{"formula": "bcc tungsten (110) junction with an approximately 5 Å thick melt-quenched TiN film at the interface", "case": "small samples, N = 3, lowest-energy one taken, film stack named from the bottom layer upward, close-packed directions parallel", "xc": "DFT (r2SCAN)", "remark": "a learned potential made the glass; the film has reacted with the leads", "mean Bader charge of the interlayer's N atoms [e]": -1.67, "mean Bader charge of the interlayer's Ti atoms [e]": 1.57}
{"formula": "diamond-cubic Ge", "sg": "Fd-3m", "case": "Ga on Ge's site next to S on Ge's site, at the measured lattice, charge +1, atom: Ga with 3 Ge at 2.42 Å and 1 S at 2.60 Å, part of the defect", "xc": "r²SCAN ΔSCF", "remark": "such values missed their lab check, which had only other elements; one k-point can split like atoms by about 0.3 eV", "core-level Ga 2p binding-energy shift (relative to Ga on Ge's site at charge -1) [eV]": 1.03, "initial-state part of the Ga 2p shift (relative to Ga on Ge's site at charge -1) [eV]": 0.89, "final-state (screening) part of the Ga 2p shift (relative to Ga on Ge's site at charge -1) [eV]": 0.14}
{"formula": "Cl adatom on Al/Co-terminated CoAl(110) pre-dosed with C2H5 at 5.5 nm⁻²", "case": "cell cross-section 0.91 nm^2", "xc": "rev-vdW-DF2", "remark": "the layer rearranges into a higher form than its reference, and a lower one may exist; the search may have missed a lower arrangement of the layer", "shortest bond from adsorbate Cl to surface Co [Å]": 2.33, "shortest bond from adsorbate Cl to surface Al [Å]": 2.40}
{"formula": "aqueous-phase reaction between SiF2(CH3)(OSiH3) and HF forming SiF3(CH3) and SiH3(OH)", "case": "pure water as a continuum only, non-dissociated solutes at 1 mol/L", "xc": "PBE0-D3(BJ)/SMD//B3LYP-D4", "remark": "checked against only a few measurements; the continuum hydrates HF too weakly", "Gibbs energy of reaction at 25 °C [kJ/mol]": -21.0}
{"formula": "monoclinic ZrO2", "sg": "P21/c", "case": "Fe on Zr's site, charge -1, 5 unpaired electrons, no free-carrier scattering, 1e20 defects/cm³, 300 K, relaxation-time approximation", "xc": "PBEsol (partly with r²SCAN force constants) + T-matrix and Boltzmann transport", "remark": "the same calculation in r2SCAN missed its lab check on dopants that give free carriers; the defect's scattering is probably a little low; leaves out scattering by the defect's spin or reorientation; the host's anharmonic force constants fit less well than usual", "phonon frequency (below which 50% of the heat is carried) [THz]": 2.7, "phonon mean free path (below which 50% of the heat is carried) [nm]": 20}
{"formula": "F at the Σ3 (111)[1-10] STGB in bcc W", "case": "interstitial segregant, 5.75 atoms/nm² of boundary", "xc": "LAK + Landauer transport", "remark": "the same calculation in r2SCAN missed its lab check on pure metals' clean boundaries; the solute changed the boundary's structure; may not be converged", "specific resistance added to the clean boundary's [fΩ m²]": 0.29, "specific resistance [fΩ m²]": 1.97, "mean electron reflection probability [%]": 59.2, "Landauer conductance per area [×10¹⁵ S/m²]": 0.3007}
{"formula": "the reaction Al(CH3CH(CH2)CH3)3Cl* → Al(CH3CH(CH2)CH3)3* + Cl* on Al/Cu-terminated θ-CuAl2(101)", "xc": "r²SCAN+rVV10//rev-vdW-DF2", "remark": "this method puts whole depositions too far uphill", "reaction energy (each species adsorbed separately) [eV]": -0.24}
{"formula": "wurtzite AlN", "sg": "P63mc", "case": "Mn on Al's site, charge 0, spin 2, about C3v symmetry, nucleus: N with 1 Mn at 1.91 Å and 3 Al at 1.91 Å, 1.91 Å from the atom with the most spin", "xc": "hybrid DFT (HSE06)", "isotropic ¹⁴N hyperfine coupling a [MHz]": -3.37, "axial ¹⁴N hyperfine coupling b (A∥ = a + 2b) [MHz]": -1.88, "quadrupole coupling eQVzz/h of ¹⁴N [MHz]": 1.85, "field-gradient asymmetry η": 0.00, "net spin on the atom (in its Voronoi cell) [electrons]": -0.079, "net s spin on the atom (in its PAW sphere) [electrons]": -0.006}
{"formula": "tetragonal TiAlN2", "sg": "I41/amd", "case": "Ar at an interstitial site (Ar_i), most stable site, Ar takes a site of N and pushes that atom out, Ar next to 3 Al and 5 N and 3 Ti, host N displaced off the lattice sites, Ar taken from Ar gas", "xc": "DFT (r2SCAN)", "remark": "not checked against measurements; the small cell strains the interstitial, raising its energy", "solution energy (without zero-point energy) [eV]": 14.26, "solution energy (with zero-point energy) [eV]": 14.31}
{"formula": "a-In-Zn-O (cation ratio In:Zn = 1:3)", "case": "O atom (bonded to 1 In and 3 Zn at 1.90 to 2.16 Å), pristine structure from quench run 7", "xc": "DFT (r2SCAN)", "remark": "such values missed their lab check; a learned potential made the glass", "quadrupole coupling C_Q of ¹⁷O [MHz]": 3.54, "field-gradient asymmetry η": 0.63}
{"formula": "FePd", "sg": "P4/mmm", "case": "(001) surface, L10 structure, 18.6 Å slab, relaxed in the 1×1 cell, cut between atomic planes 1.86 Å apart, with Fe outermost on one side and Pd on the other, on the side cut with Fe outermost, for the Pd atom 1.82 Å below the outermost atom", "xc": "DFT (PBEsol)", "outward displacement from the bulk site [Å]": 0.01, "lateral displacement from the bulk site [Å]": 0.00, "Bader charge [e]": -0.48, "shortest Pd-Fe distance [Å]": 2.621, "atomic magnetic moment [μB]": 0.39}
{"formula": "cubic vanadium monocarbide", "sg": "Fm-3m", "case": "O at an interstitial site (O_i), lowest-energy site, O kicks out C and occupies its site, O coordinated by 6 V and 1 C, host C displaced off-lattice", "xc": "DFT (r2SCAN)", "remark": "run without spin, though r2SCAN would give the crystal moments", "vibrational energy ħω of O in the fixed host (lowest of three modes) [meV]": 39, "vibrational energy ħω of O in the fixed host (middle of three modes) [meV]": 39, "vibrational energy ħω of O in the fixed host (highest of three modes) [meV]": 50}
{"formula": "a 2-atom Rh cluster on bare monoclinic WO3(001)", "case": "lowest heaped or upright form", "xc": "r²SCAN+rVV10", "remark": "an atom lies within the surface", "shortest Rh-Rh distance within the cluster [Å]": 2.44, "shortest distance to a surface O atom [Å]": 1.95, "net Bader charge on the cluster [e]": 0.95, "net Hirshfeld spin moment on the cluster [μB]": 1.0, "adhesion energy against the free cluster frozen in this shape (positive if bound) [eV]": 3.91}
{"formula": "solid Ga2(NEt2)2(tBu)2Cl2", "case": "molecular crystal, SG P-1, 1 f.u./primitive cell", "xc": "r²SCAN+rVV10//rev-vdW-DF2", "remark": "the same calculation in rev-vdW-DF2 missed its lab check on differences between like compounds; melting and decomposition are ignored; a very soft mode may overstate the entropy and pressure", "log10 of the vapor pressure in Pa (150 °C)": 0.0}
{"formula": "(0001) face of wurtzite-structure ZnO after hydroxylation, carrying 5.6 OH bridges per nm²", "case": "surface Zn atom (bonded to 3 O, and to O of the adsorbate; 1.4 Å below the adsorbate-free surface's top heavy atom) beside the adsorbed product of the step O-InEt2* + H2O → O-InEt(OH)* + C2H6 (earlier: InEt3 binds at O-H and loses Et as C2H6), θ = 0.92 nm⁻²", "xc": "r²SCAN ΔSCF on r²SCAN+rVV10 geometries", "remark": "its lab check passed, but had no case like this; the slab has an unscreened polarization field; the slab's own field lowers the top's lines by roughly 0.2 eV against the substrate's; the product may have lower forms", "core-level Zn 2p3/2 binding-energy shift (relative to the substrate's own line) [eV]": -0.08, "initial-state part of the Zn 2p3/2 shift (relative to the substrate's own line) [eV]": -0.23}
{"formula": "isolated Pb atom on suspended single-layer h-BN containing a hexavacancy (one hexagonal ring removed)", "xc": "r²SCAN+rVV10", "remark": "not checked against measurements; leaving the opening costs more", "barrier to pass through the sheet from where it lands [eV]": 0.03}